- amorphous InGaZnO4 (cooled at 3 K/ps), Zn atom (bonded to 4 O; 3.93 Å from the defect) at an O vacancy (charge 0; the missing O was bonded to 1 Ga and 3 Zn; nearest metals Ga at 1.6 Å, Zn at 1.8 Å, Zn at 1.8 Å, Zn at 3.1 Å and Ga at 3.4 Å): r²SCAN (remark: not checked against measurements; a learned potential made the glass; with the core hole its sign may differ) initial-state Zn 1s core-level shift (CLS) from the mean Zn binding energy in the defect-free film -0.10 eV, change in the atom's initial-state Zn 1s binding energy on introducing the defect -0.13 eV